According to BEEF-vdW, the neutral P_{i} defect in In4PAsSb2 in I-42m (supercell size: 32 atoms, reference: pure elements) (remark: doubtful: it includes the strain energy of another functional's geometry) has a defect formation energy of 2.22 eV.